DFT results

With DFT-r2SCAN, we obtain for an In atom (bonded to 5 O; 3.09 Å from the defect) at an O vacancy (charge 0; the missing O was bonded to 1 Ga and 2 Zn; nearest metals Ga at 1.5 Å, Zn at 1.7 Å, Zn at 2.8 Å, In at 3.1 Å and Ga at 3.6 Å) in InGaZnO4 in a low-density amorphous state at 4.75 g/cm³ (remark: such values missed their lab check, which had only other elements; a learned potential made the glass) a ¹¹⁵In NMR quadrupolar coupling parameter C_Q of -124 MHz and an electric-field-gradient (EFG) asymmetry η of 0.66.